Q: What does r²SCAN+rVV10 give for CsRbKSb (F-43m, #216)?
A: The density is 3.85 g/cm³, the energy above competing phases is 2 meV/atom and the cohesive energy is 1.91 eV/atom.